First-principles data

Compound & Symmetry & Case & Functional & Result \\
\hline
YbRuIrSi$_2$ & I$\bar{4}$m2, no. 119 & 99Ru Mössbauer spectrum & DFT-r2SCAN & Ru IS vs. Ru metal -0.34 mm/s; eQV_zz(Ru) 0.18 mm/s; Ru-site V$_{zz}$ 2.36 ×10²¹ V/m²; EFG asymmetry parameter η at the Ru site 0.00 \\
RuHfLi4O6 & C2, No. 5 & 99Ru Mössbauer spectrum & DFT-r2SCAN & Ru IS vs. Ru metal -0.30 mm/s; eQV_zz(Ru) 1.61 mm/s; Ru-site V$_{zz}$ 20.8 ×10²¹ V/m²; EFG asymmetry parameter η at the Ru site 0.16 \\
RuPdZnAl & F$\bar{4}$3m, no. 216 & 99Ru Mössbauer spectrum & DFT-r2SCAN & Ru IS vs. Ru metal -0.61 mm/s; eQV_zz(Ru) 0.00 mm/s \\
Mg$_2$Ru$_2$In & Cmmm, no. 65 & 99Ru Mössbauer spectrum & DFT-r2SCAN & Ru IS vs. Ru metal -0.18 mm/s; eQV_zz(Ru) 0.27 mm/s; Ru-site V$_{zz}$ 3.43 ×10²¹ V/m²; EFG asymmetry parameter η at the Ru site 0.81 \\
La$_2$RuIrIn$_4$ & Amm2, no. 38 & 99Ru Mössbauer spectrum & DFT-r2SCAN & Ru IS vs. Ru metal -0.49 mm/s; eQV_zz(Ru) 1.22 mm/s; Ru-site V$_{zz}$ 15.8 ×10²¹ V/m²; EFG asymmetry parameter η at the Ru site 0.22 \\
LiRu$_2$Ga$_3$ & Cmmm, no. 65 & 99Ru Mössbauer spectrum & DFT-r2SCAN & Ru IS vs. Ru metal -0.59 mm/s; eQV_zz(Ru) -0.13 mm/s; Ru-site V$_{zz}$ -1.71 ×10²¹ V/m²; EFG asymmetry parameter η at the Ru site 0.09 \\
Na$_3$Sc$_3$RuO$_8$ & R$\bar{3}$m, no. 166 & 99Ru Mössbauer spectrum & DFT-r2SCAN & Ru IS vs. Ru metal -0.30 mm/s; eQV_zz(Ru) 1.34 mm/s; Ru-site V$_{zz}$ 17.3 ×10²¹ V/m²; EFG asymmetry parameter η at the Ru site 0.85 \\
SrRu2O6 & P63/mcm & 99Ru Mössbauer spectrum & DFT-r2SCAN & Ru IS vs. Ru metal 0.05 mm/s; eQV_zz(Ru) 0.37 mm/s; Ru-site V$_{zz}$ 4.84 ×10²¹ V/m²; EFG asymmetry parameter η at the Ru site 0.00 \\
TiTa$_6$Ru$_2$ & C2/m, no. 12 & 99Ru Mössbauer spectrum & DFT-r2SCAN & Ru IS vs. Ru metal 0.01 mm/s; eQV_zz(Ru) 0.46 mm/s; Ru-site V$_{zz}$ 6.00 ×10²¹ V/m²; EFG asymmetry parameter η at the Ru site 0.17 \\
CoRuRh$_2$ & Pmmm, no. 47 & 99Ru Mössbauer spectrum & DFT-r2SCAN & Ru IS vs. Ru metal -0.03 mm/s; eQV_zz(Ru) 0.10 mm/s; Ru-site V$_{zz}$ 1.29 ×10²¹ V/m²; EFG asymmetry parameter η at the Ru site 0.32 \\
CaLa$_2$Ru & R3m, no. 160 & 99Ru Mössbauer spectrum & DFT-r2SCAN & Ru IS vs. Ru metal 0.33 mm/s; eQV_zz(Ru) -0.19 mm/s; Ru-site V$_{zz}$ -2.46 ×10²¹ V/m²; EFG asymmetry parameter η at the Ru site 0.00 \\
InAlRuO6 & P-31c & 99Ru Mössbauer spectrum & DFT-r2SCAN & Ru IS vs. Ru metal 0.28 mm/s; eQV_zz(Ru) 0.24 mm/s; Ru-site V$_{zz}$ 3.14 ×10²¹ V/m²; EFG asymmetry parameter η at the Ru site 0.00 \\
AgZnRuF$_6$ & P$\bar{3}$1c, no. 163 & 99Ru Mössbauer spectrum & DFT-r2SCAN & Ru IS vs. Ru metal -0.77 mm/s; eQV_zz(Ru) 1.39 mm/s; Ru-site V$_{zz}$ 18.0 ×10²¹ V/m²; EFG asymmetry parameter η at the Ru site 0.00 \\
Hf$_2$FeRu & P4/mmm, no. 123 & 99Ru Mössbauer spectrum & DFT-r2SCAN & Ru IS vs. Ru metal 0.06 mm/s; eQV_zz(Ru) 0.00 mm/s \\
Mg$_2$NiRuGe$_2$ & Ibam, no. 72 & 99Ru Mössbauer spectrum & DFT-r2SCAN & Ru IS vs. Ru metal -0.39 mm/s; eQV_zz(Ru) -0.53 mm/s; Ru-site V$_{zz}$ -6.80 ×10²¹ V/m²; EFG asymmetry parameter η at the Ru site 0.73 \\
SrMnRuP$_2$ & I$\bar{4}$m2, no. 119 & 99Ru Mössbauer spectrum & DFT-r2SCAN & Ru IS vs. Ru metal -0.35 mm/s; eQV_zz(Ru) 0.29 mm/s; Ru-site V$_{zz}$ 3.77 ×10²¹ V/m²; EFG asymmetry parameter η at the Ru site 0.33 \\
C10H9BrRu & P21/m & 99Ru Mössbauer spectrum & r2SCAN+rVV10 & Ru IS vs. Ru metal -0.60 mm/s; eQV_zz(Ru) 0.94 mm/s; Ru-site V$_{zz}$ 12.2 ×10²¹ V/m²; EFG asymmetry parameter η at the Ru site 0.04 \\
Sc$_8$RuAg$_2$ & C2/m, no. 12 & 99Ru Mössbauer spectrum & DFT-r2SCAN & Ru IS vs. Ru metal 0.20 mm/s; eQV_zz(Ru) -0.70 mm/s; Ru-site V$_{zz}$ -8.99 ×10²¹ V/m²; EFG asymmetry parameter η at the Ru site 0.40 \\
VFeCoRu & Pmmm, no. 47 & 99Ru Mössbauer spectrum & DFT-r2SCAN & Ru IS vs. Ru metal 0.07 mm/s; eQV_zz(Ru) -0.41 mm/s; Ru-site V$_{zz}$ -5.30 ×10²¹ V/m²; EFG asymmetry parameter η at the Ru site 0.91 \\
MgWRu$_2$ & Fm$\bar{3}$m, no. 225 & 99Ru Mössbauer spectrum & DFT-r2SCAN & Ru IS vs. Ru metal -0.14 mm/s; eQV_zz(Ru) 0.00 mm/s \\
Fe$_3$RuIr$_4$ & Pmma, no. 51 & 99Ru Mössbauer spectrum & DFT-r2SCAN & Ru IS vs. Ru metal -0.08 mm/s; eQV_zz(Ru) 0.19 mm/s; Ru-site V$_{zz}$ 2.47 ×10²¹ V/m²; EFG asymmetry parameter η at the Ru site 0.76 \\
CaRu$_2$Sb$_2$ & I4/mmm, no. 139 & 99Ru Mössbauer spectrum & DFT-r2SCAN & Ru IS vs. Ru metal -0.69 mm/s; eQV_zz(Ru) 0.02 mm/s; Ru-site V$_{zz}$ 0.25 ×10²¹ V/m²; EFG asymmetry parameter η at the Ru site 0.00 \\
Ag$_2$PdRuF$_8$ & P$\bar{1}$, no. 2 & 99Ru Mössbauer spectrum & DFT-r2SCAN & Ru IS vs. Ru metal -0.39 mm/s; eQV_zz(Ru) 1.31 mm/s; Ru-site V$_{zz}$ 17.0 ×10²¹ V/m²; EFG asymmetry parameter η at the Ru site 0.69 \\
GdRuGe & Pnma, no. 62 & 99Ru Mössbauer spectrum & DFT-r2SCAN & Ru IS vs. Ru metal -0.37 mm/s; eQV_zz(Ru) 0.52 mm/s; Ru-site V$_{zz}$ 6.72 ×10²¹ V/m²; EFG asymmetry parameter η at the Ru site 0.25 \\